First-principles data

compound; space group; case; theory; remark; result
ordered HfSe1.5Te0.5; No. 8; P = 2 GPa; rVV10; -; electronic density of states near the Fermi level (within about 0.2 eV) 0.117 states/eV per atom
Sc4AsP2Te; Cmmm; -; DFT-PBEsol; -; "electronic density of states near the Fermi level (within about 0.2 eV) 0.253 states/eV per atom; G_Hill 59.31 GPa; Hill Young's modulus E_H 146.6 GPa; Hill-averaged Poisson ratio 0.236; polycrystalline longitudinal elastic wave velocity v_l 6.110 km s⁻¹; v_t (polycrystal) 3.591 km s⁻¹"
TaPd5; No. 65; +0.8% equibiaxial strain in (010); rev-vdW-DF2; -; electronic density of states near the Fermi level (within about 0.2 eV) 0.531 states/eV per atom
Cu3Al5; No. 10; -; r2SCAN+SOC; -; electronic density of states near the Fermi level (within about 0.2 eV) 0.272 states/eV per atom
Rb2PdF5; No. 123; -; DFT-PBEsol; -; "electronic density of states near the Fermi level (within about 0.2 eV) 0.066 states/eV per atom; G_Hill 11.21 GPa; Hill Young's modulus E_H 28.92 GPa; C11 34.80 GPa; C12 6.51 GPa; C13 9.93 GPa"
LaSiAl3; No. 107; -; PBEsol+D3(BJ); -; electronic density of states near the Fermi level (within about 0.2 eV) 0.409 states/eV per atom
V2CSi; Pmn21; -; DFT-r2SCAN; -; electronic density of states near the Fermi level (within about 0.2 eV) 0.476 states/eV per atom
ZrRuAg2; I4/mmm; -; BEEF-vdW; -; "electronic density of states near the Fermi level (within about 0.2 eV) 0.414 states/eV per atom; ⟨v_F⟩ 3.931 10⁵ m/s"
Hf3ZrC4; I4/mmm; -; DFT-PBEsol; -; electronic density of states near the Fermi level (within about 0.2 eV) 0.141 states/eV per atom
SrLaCu2Sb2; No. 164; -; DFT-PBEsol; -; "electronic density of states near the Fermi level (within about 0.2 eV) 0.371 states/eV per atom; G_Hill 39.54 GPa; Hill Young's modulus E_H 98.72 GPa; C11 140.0 GPa; C12 49.19 GPa; C13 37.88 GPa"
Pb3GeSn2; P3m1; -; optB88-vdW; -; electronic density of states near the Fermi level (within about 0.2 eV) 0.227 states/eV per atom
Mo3S4Se2; Cm; -; r2SCAN+rVV10; -; electronic density of states near the Fermi level (within about 0.2 eV) 0.390 states/eV per atom
LaBiRuAlO6; R3; -; BEEF-vdW; -; "electronic density of states near the Fermi level (within about 0.2 eV) 0.472 states/eV per atom; spin polarization near E_F -95.65 %; maximum atom-resolved spin moment 0.737 Bohr magnetons"
ordered Mg0.5Cd0.5Sc; No. 225; -; DFT-PBEsol; -; "electronic density of states near the Fermi level (within about 0.2 eV) 1.098 states/eV per atom; ⟨v_F⟩ 2.249 10⁵ m/s; free-carrier plasma energy averaged over all directions 2.662 eV; bulk resistivity × MFP, directional mean 17.56 10⁻¹⁶ Ω m²"
Au2CuAl; No. 65; fixed Pd2CuAl cell; DFT-PBEsol; -; "electronic density of states near the Fermi level (within about 0.2 eV) 0.255 states/eV per atom; ⟨v_F⟩ 10.70 10⁵ m/s; free-carrier plasma energy averaged over all directions 8.154 eV; bulk resistivity × MFP, directional mean 8.616 10⁻¹⁶ Ω m²"
ordered Sn0.5Ge0.5; No. 186; +1% [0001] uniaxial strain; DFT-HSE06; -; electronic density of states near the Fermi level (within about 0.2 eV) 0.007 states/eV per atom
NbIr3; No. 194; fixed WIr3 cell; WC; doubtful; electronic density of states near the Fermi level (within about 0.2 eV) 0.346 states/eV per atom
TiVGaAl; No. 47; -; HISS; -; "electronic density of states near the Fermi level (within about 0.2 eV) 0.315 states/eV per atom; ⟨v_F⟩ 5.690 10⁵ m/s; G_Hill 81.52 GPa; Hill Young's modulus E_H 204.4 GPa; Hill-averaged Poisson ratio 0.254; polycrystalline longitudinal elastic wave velocity v_l 6.690 km s⁻¹"
SrNi2Si; No. 59; -; vdW-DF-cx; -; electronic density of states near the Fermi level (within about 0.2 eV) 0.424 states/eV per atom
Al3B2NAs4; No. 160; -; vdW-DF-cx; -; electronic density of states near the Fermi level (within about 0.2 eV) 0.064 states/eV per atom
V3W2Al; No. 123; -; BEEF-vdW; -; electronic density of states near the Fermi level (within about 0.2 eV) 0.789 states/eV per atom
NbZr2C; No. 63; +1% equibiaxial strain in (010); DFT-PBEsol; -; "electronic density of states near the Fermi level (within about 0.2 eV) 0.884 states/eV per atom; E_strained − E_unstrained 3.244 meV/atom; avg. in-plane stress (+ = tension) 2.982 GPa"
YCu; No. 194; -; DFT-r2SCAN; -; "electronic density of states near the Fermi level (within about 0.2 eV) 1.080 states/eV per atom; ⟨v_F⟩ 2.650 10⁵ m/s"
WRu3Ge4; No. 146; -; DFT-PBEsol; -; "electronic density of states near the Fermi level (within about 0.2 eV) 0.696 states/eV per atom; G_Hill 82.84 GPa; Hill Young's modulus E_H 218.6 GPa; C11 331.4 GPa; C12 141.6 GPa; C13 125.1 GPa"